Y3Sb5O12 (space group I-43m), (321) surface by r2SCAN (remark: may be polar) -> surface energy 0.92 J/m2